When an O atom (bonded to 1 In, 1 Ga and 1 Zn; 3.06 Å from the defect) at interstitial H (charge -1; as H on metal; nearest metals In at 1.8 Å, In at 1.9 Å, In at 2.8 Å, Ga at 3.1 Å and In at 3.5 Å) in amorphous In-Ga-Zn oxide (In:Ga:Zn = 5:1:6) is calculated with LAK on r²SCAN geometries (remark: such values missed their lab check; a learned potential made the glass; usually not the lowest form at this charge; includes a lasting rearrangement of the glass), the C_Q(¹⁷O) is 5.46 MHz. When interstitial Ge at the perfect 60° dislocation in silicon [Fd-3m, no. 227] (Burgers vector 1/2⟨110⟩, line along ⟨110⟩, glide plane (111), core structure: glide set, with a 5/7 ring and its core atoms paired along the line, one defect per 15.4 Å of line) is calculated with r2SCAN, the nearest-neighbor distance of Ge in bulk, q = +2 is 2.49 Å and the Lowdin charge of Ge, bulk defect in charge state +2 is 0.24 e. When an O atom (bonded to 2 In and 1 Ga; 3.84 Å from the defect) at interstitial H (charge -1; as H on metal; nearest metals Ga at 1.5 Å, Ga at 2.2 Å, Ga at 2.6 Å, Ga at 3.2 Å and Ga at 3.3 Å) in In-Ga-O in the amorphous phase (In:Ga at. ratio 1:5) is calculated with LAK on r²SCAN geometries (remark: such values missed their lab check; a learned potential made the glass; usually not the lowest form at this charge), the C_Q(¹⁷O) is -2.85 MHz. When strontium-site manganese (Mn<sub>Sr</sub>) in cubic strontium titanate [Pm-3m, no. 221] is calculated with HSE06, the distance between Mn and its nearest neighbor O in the +3 charge state is 1.77 Å, the displacement of Mn from the lattice site in charge state +3 is 1.14 Å, the distance between Mn and its nearest neighbor O in the +2 charge state is 1.77 Å, the displacement of Mn from the lattice site in charge state +2 is 1.16 Å, the distance between Mn and its nearest neighbor O in the +1 charge state is 1.95 Å and the displacement of Mn from the lattice site in charge state +1 is 0.98 Å. We ran PBEsol ΔSCF on HSE06 geometries on a Ge atom (bonded to 3 Si at 2.41 to 2.65 Å and 1 Ge at 2.45 Å; 2.1 Å from the defect's centre; 0.9 Å into the Si0.5Ge0.5 from the interface) at a Ge vacancy (charge -2; 2.1 Å into the Si0.5Ge0.5 from the interface) in a stack of Si<sub>0.5</sub>Ge<sub>0.5</sub> grown pseudomorphically on Si(001) (remark: atoms' shifts narrowly missed their lab check; one small model of the interface) and found that its Ge 2p core-level shift relative to the same atom in the defect-free structure is -0.76 eV, its initial-state Ge 2p binding energy shift relative to the same atom in the defect-free structure is -0.67 eV and its final-state contribution to the Ge 2p core-level shift relative to the same atom without the defect is -0.09 eV. We ran r2SCAN on an O atom (bonded to 2 Ga and 1 Zn; 3.76 Å from the defect) at an O vacancy holding two H (charge +2; as one H on metal and a hydroxyl; the missing O was bonded to 3 Ga; nearest metals Ga at 1.8 Å, Ga at 2.0 Å, Ga at 2.2 Å, Ga at 3.1 Å and Zn at 3.6 Å) in Ga-Zn-O in the amorphous phase (Ga:Zn at. ratio 5:1) (remark: not checked against measurements; a learned potential made the glass; without the cell's charged background, about 0.2 eV higher per unit of positive charge; with the core hole its sign may differ) and found that its O 1s XPS binding energy shift (initial-state approximation) referenced to the mean of all O sites in the defect-free film is -0.35 eV and its O 1s binding energy shift without final-state effects, relative to the same atom in the absence of the defect is -0.08 eV. We ran r2SCAN on a Ga atom (bonded to 4 O; 3.69 Å from the defect) at an O vacancy holding one H (charge +1; as H on metal; the missing O was bonded to 2 Ga and 1 Zn; nearest metals Ga at 1.7 Å, Zn at 3.0 Å, Ga at 3.0 Å, Ga at 3.2 Å and Ga at 3.5 Å) in Ga-Zn-O in the amorphous phase (Ga:Zn at. ratio 2:1) (remark: not checked against measurements; a learned potential made the glass; includes a lasting rearrangement of the glass; without the cell's charged background, about 0.2 eV higher per unit of positive charge; with the core hole its sign may differ) and found that its Ga 1s XPS binding energy shift (initial-state approximation) referenced to the mean of all Ga sites in the defect-free film is 0.09 eV and its Ga 1s binding energy shift without final-state effects, relative to the same atom in the absence of the defect is 0.15 eV. When the F-43m phase of ZnSe with In-for-Zn substitution at 6.25% of the Zn positions (doping level 1.4×10²¹ cm⁻³) (neutral dopants in a periodic supercell, undoped r2SCAN lattice parameters, without SOC) is calculated with HSE06 on r²SCAN geometries (remark: not checked against measurements), the computed undoped host band gap is 2.377 eV.